DFT results

* gaseous HfCp2(NH2)2, name: diamidobis(cyclopentadienyl)hafnium: B2GP-PLYP-D3(BJ)//ωB97X-D3(BJ) (remark: not checked against measurements; more diffuse functions might bind the anion more; the ion is at best metastable) adiabatic electron affinity -0.70 eV, anion vertical detachment energy 0.08 eV
* gaseous SeH(vinyl), name: hydrido(vinyl)selenium: CCSD(T)//ωB97X-D3(BJ) (remark: not checked against measurements; the ion is at best metastable) adiabatic electron affinity -0.78 eV, anion vertical detachment energy 0.94 eV
* gaseous WF5(SMe2), name: (dimethyl sulfide)pentafluorotungsten: ωB97M-V//ωB97X-D3(BJ) (remark: not checked against measurements) adiabatic electron affinity 1.96 eV
* gaseous Si(NC4H8), name: (pyrrolidino)silicon: ωB97M-V//ωB97X-D3(BJ) (remark: not checked against measurements; a ground state's spin is unsure) adiabatic electron affinity 0.09 eV, anion vertical detachment energy 0.32 eV
* gaseous GaMe(CH2tBu), name: methyl(neopentyl)gallium: ωB97M-V//ωB97X-D3(BJ) (remark: not checked against measurements) adiabatic electron affinity 1.09 eV
* gaseous MoF2(OH), name: difluoro(hydroxo)molybdenum: r2SCAN-D4//ωB97X-D3(BJ) (remark: not checked against measurements; a ground state's spin is unsure) adiabatic electron affinity 0.87 eV, anion vertical detachment energy 0.95 eV
* gaseous HCl, name: hydrogen chloride: PBE0-D3(BJ)//ωB97X-D3(BJ) (remark: not checked against measurements; the ion is at best metastable) adiabatic electron affinity (the anion is in loosely held pieces) -0.53 eV, anion vertical detachment energy (the anion is in loosely held pieces) 2.29 eV
* gaseous CrOCl4, name: tetrachlorooxochromium: r2SCAN-D4//ωB97X-D3(BJ) (remark: not checked against measurements) adiabatic electron affinity 5.01 eV, anion vertical detachment energy 4.94 eV
* gaseous SiFClBr2, name: dibromochlorofluorosilane: CCSD(T)//ωB97X-D3(BJ) (remark: not checked against measurements) adiabatic electron affinity 0.92 eV, anion vertical detachment energy 2.76 eV
* gaseous Al(NMe2)3, name: tris(dimethylamido)aluminium: ωB97M-V//ωB97X-D3(BJ) (remark: not checked against measurements; the ion is at best metastable) adiabatic electron affinity -0.34 eV, anion vertical detachment energy 0.50 eV
* gaseous HfF4(NH3), name: amminetetrafluorohafnium: PBE0-D3(BJ)//ωB97X-D3(BJ) (remark: not checked against measurements; the ion is at best metastable; a dipole-bound anion wouldn't show in this basis) adiabatic electron affinity (the anion is in loosely held pieces) -0.33 eV
* gaseous NEt, name: ethylnitrene: PBE0-D3(BJ)//ωB97X-D3(BJ) (remark: this method's mean absolute error is over its lab check's limit) adiabatic electron affinity 0.20 eV
* gaseous S(NEtMe), name: (ethylmethylamido)sulfur: ωB97M-V//ωB97X-D3(BJ) (remark: not checked against measurements) adiabatic electron affinity 1.21 eV
* gaseous SiF4(NMe3), name: tetrafluoro(trimethylamine)silicon: B2GP-PLYP-D3(BJ)//ωB97X-D3(BJ) (remark: not checked against measurements; the ion is at best metastable; a dipole-bound anion wouldn't show in this basis) adiabatic electron affinity (the anion is in loosely held pieces) -0.85 eV
* gaseous SiCl(NHMe2), name: chloro(dimethylamine)silicon: ωB97M-V//ωB97X-D3(BJ) (remark: not checked against measurements) adiabatic electron affinity (the anion is in loosely held pieces) 0.32 eV
* gaseous IrOCl, name: chlorooxoiridium: ωB97M-V//ωB97X-D3(BJ) (remark: not checked against measurements; a ground state's spin is unsure) adiabatic electron affinity 2.69 eV
* gaseous SiHFBr2, name: dibromofluorosilane: CCSD(T)//ωB97X-D3(BJ) (remark: not checked against measurements) adiabatic electron affinity 0.63 eV, anion vertical detachment energy 2.62 eV
* gaseous CH2SH, name: sulfanylmethyl radical: PBE0-D3(BJ)//ωB97X-D3(BJ) (remark: this method's mean absolute error is over its lab check's limit) adiabatic electron affinity 0.45 eV
* gaseous NbS, name: niobium monosulfide: r2SCAN-D4//ωB97X-D3(BJ) (remark: not checked against measurements; a ground state's spin is unsure) adiabatic electron affinity 1.01 eV, anion vertical detachment energy 1.01 eV
* gaseous Fe(CO)2, name: dicarbonyliron: B2GP-PLYP-D3(BJ)//ωB97X-D3(BJ) (remark: not checked against measurements; the double hybrid and the other functionals disagree; spin-contaminated; a ground state's spin is unsure) adiabatic electron affinity 0.15 eV
* gaseous SiHMeCl, name: chlorohydrido(methyl)silicon: PBE0-D3(BJ)//ωB97X-D3(BJ) (remark: this method's mean absolute error is over its lab check's limit) adiabatic electron affinity 1.51 eV
* gaseous TeMe(vinyl), name: methyl(vinyl)tellurium: r2SCAN-D4//ωB97X-D3(BJ) (remark: not checked against measurements; the ion is at best metastable) adiabatic electron affinity (the anion is in loosely held pieces) -0.03 eV, anion vertical detachment energy (the anion is in loosely held pieces) 2.00 eV
* gaseous NiCl(NCMe), name: (acetonitrile)chloronickel: ωB97M-V//ωB97X-D3(BJ) (remark: not checked against measurements; spin-contaminated) adiabatic electron affinity 0.59 eV
* gaseous SbCl(NHMe), name: chloro(methylamido)antimony: ωB97M-V//ωB97X-D3(BJ) (remark: not checked against measurements) adiabatic electron affinity 1.54 eV